Simulation summary

Compound, Symmetry, Method, Remark, Electro-optic coefficient r31 [pm/V], Electro-optic coefficient r42 [pm/V], Electro-optic coefficient r33 [pm/V], Electro-optic coefficient r53 [pm/V], Electro-optic coefficient r21 [pm/V], Electro-optic coefficient r62 [pm/V]
NH4BAsO4F, Cc, r2SCAN and r2SCAN+rVV10, signs depend on the cell's orientation, 1.89, 1.39, -1.33, 1.27, -1.17, -1.04